non-crystalline InGaZnO<sub>4</sub> formed by cooling at 270 kelvin per picosecond, O atom (of a hydroxyl; neighbours Zn at 2.03 Å (which has 4 O), Zn at 2.07 Å (4 O), In at 2.33 Å (6 O); H at 0.965 Å; 0.97 Å from the defect) at interstitial H (charge +1; as a hydroxyl; nearest metals Zn at 2.6 Å, Zn at 2.6 Å, Zn at 2.7 Å, In at 2.9 Å and Ga at 3.1 Å) / r2SCAN with half a core hole (remark: such values missed their lab check; a learned potential made the glass) / shift of the onset of the O K-edge absorption (relative to the same atom without the defect) 1.99 eV / shift of the centroid of the O K-edge absorption (relative to the same atom without the defect) 1.22 eV